Calculated properties

With DD-r2SCAN, we obtain for ruthenium on the hafnium site in monoclinic HfO2 in P21/c (energetically preferred configuration in each charge state) (remark: the supercell may bias an open shell's anisotropy; not checked against measurements) a slope of defect formation energy vs. (001) biaxial tensile strain, charge state +1, Fermi level at VBM of 156 meV/% and a strain coefficient of the formation energy for uniaxial stress along [100], tension positive, charge state q = +1, EF = VBM of 51 meV/%.
With vdW-DF2, we obtain for PH3 on the 0.25 ML hcp-O (2×2) precovered Ru(0001) surface (non-dissociative adsorption, θ = 0.99 nm⁻²) (remark: at best metastable, as a reacted form is lower in r2SCAN+rVV10) a shortest P_ads–Ru_surf bond distance of 2.41 Å.
Calculations on the reaction Ru(EtCp)(NC4H4) → Ru(EtCp)* + NC4H4* (Ru(EtCp)(NC4H4) = (ethylcyclopentadienyl)(pyrrolyl)ruthenium) on pristine Mo(110) (1.12 nm² supercell) with rev-vdW-DF2//r2SCAN+rVV10 (remark: not checked against measurements) yield an energy of the adsorbed products relative to the separated reactants, with surface annealing of -4.26 eV.
Calculations on the reaction H2O* + I* → HI* + OH* on Si-terminated TaSi2(10-12) with harmonic transition-state theory on RPBE//rev-vdW-DF2 (remark: the surface itself rearranges) yield a log10(kf/s⁻¹) at 200 °C, per site at unit coverages of 4.6, a log10(kf/s⁻¹) at 300 °C, per site at unit coverages of 5.9 and a log10(kf/s⁻¹) at 400 °C, per site at unit coverages of 6.8.
With r2SCAN+rVV10, we obtain for the reaction Si-H* + MoOCl4 → Si-(MoOCl4·H)* on 4H-SiC(0001), with one H on each top Si atom (0.98 nm² cell) (remark: this method missed its lab check on barriers; on the hexagonally stacked one of this polytype's two terraces) an ETS relative to the separated reactants of 1.22 eV.
Calculations on COH_ad → CO_ad + H_ad on RhSi(011) (MnP-type, Si-terminated, axes b < a < c) with rev-vdW-DF2 (remark: not checked against measurements) yield a reaction energy E_rxn, non-interacting separate adsorbates of -1.38 eV.
Calculations on the reaction Ge2H6(g) + H* → GeH3* + GeH4(g) (exchange with a surface group; the molecule's Ge atom gives one of its own H atoms to the leaving group, and takes the surface's) at a surface Si atom on H-covered pseudomorphic Si0.5Ge0.5(001)-2×1 with the in-plane lattice of Si, film strain −2.0% (2.36 nm² surface cell) with transition-state theory on ωB97M-V//r2SCAN+rVV10 with a CCSD(T) cluster correction (remark: not checked against measurements; a lower path may exist; one random arrangement of the alloy) yield a log₁₀ of the rate of crossing the barrier from the gas, per free site, in s⁻¹, at p = 1 Torr and T = 400 °C of -8.7, a log₁₀ of the rate of crossing the barrier from the gas, per free site, in s⁻¹, at p = 1 Torr and T = 600 °C of -6.0, a log₁₀ of the rate of crossing the barrier from the gas, per free site, in s⁻¹, at p = 1 Torr and T = 800 °C of -4.3, a log₁₀ of the rate of crossing the barrier from the gas, per free site, in s⁻¹, at p = 1 Torr and T = 1000 °C of -3.1, a log10 k (s⁻¹) for barrier crossing from the adsorbed state, 400 °C of -1.0 and a log10 k (s⁻¹) for barrier crossing from the adsorbed state, 600 °C of 2.3.
Calculations on interstitial Mo in amorphous GeO2 (q = 0, mean over supercells) with r2SCAN (remark: a learned potential made the glass; an electronic state is unsure; a saddle is unconfirmed; charge or spin leaves the guest in some cells) yield a Bader charge of molybdenum (Mo) at the saddle point of the diffusion hop of 1.97 e, a total magnetic moment at the transition state of migration of 1 μ_B, a d_min(Mo–X), X = any atom, migration saddle point of 1.69 Å and an E_strain(TS) of the amorphous host, migration of 14.07 eV.